Computed values

Task: estimate the r2SCAN result for sodium arsenide in Fm3̄m.
Answer: E_g (r2SCAN, no SOC) 0.87 eV

Task: estimate the r2SCAN result for aluminum iodate in P6₃.
Answer: conduction-band effective mass parallel to the ab plane 1.0 m₀ and effective electron mass in the c direction 0.89 m₀

Task: estimate the r2SCAN result for La₂Ni₃ZnAs₄ in P4̄m2.
Answer: imaginary part of the interband dielectric function at 0.5 eV 63, imaginary part of the interband dielectric function at 0.75 eV 39, imaginary part of the interband dielectric function at 1 eV 21, imaginary part of the interband dielectric function at 1.25 eV 15, imaginary part of the interband dielectric function at 1.5 eV 16 and imaginary part of the interband dielectric function at 2 eV 17

Q: What does r2SCAN+rVV10 give for ordered LaSe₀.₂₅S₀.₇₅ in Pm3̄m?
A: The formation energy per atom is -2.40 eV per atom.